a free-standing (011) film of 8 cation layers cut from non-polar orthorhombic (Pbcn) Hf0.5Zr0.5O2, indexed on a 4.9 × 5.7 × 5.2 Å cell, Hf and Zr in alternate planes, with 3 H2O taken up on each face per 38 Å² cell by LDA on r2SCAN+rVV10 geometries (remark: the same calculation in r2SCAN+rVV10 missed its lab check) => surface energy (mean of both faces, relative to the crystal and free H2O at 0 K) -0.5 J/m2, energy change from the bare film (per H2O taken up, negative if favorable) -1.785 eV